Calculated properties

r2SCAN + Boltzmann transport with a constant mean free path predicts that Ni2Ga (P63/mmc) (r2SCAN structure) (remark: this method missed its lab check; the lattice has imaginary phonons at 295 K in one or more functionals; a component's sign depends on the scattering that is assumed; the bands' parts of the mean Hall coefficient nearly cancel, so unequal scattering could change even its sign; so anisotropic that a polycrystal's value can lie far from the mean) has an ordinary R_H (B ∥ a, B → 0, 295 K) of 0.076 ×10⁻¹⁰ m³/C, a low-field ordinary Hall coeff. (295 K, B ∥ c, n-type negative) of 0.851 ×10⁻¹⁰ m³/C and an ordinary ⟨R_H⟩ (295 K, B → 0, orientation average) of 0.334 ×10⁻¹⁰ m³/C.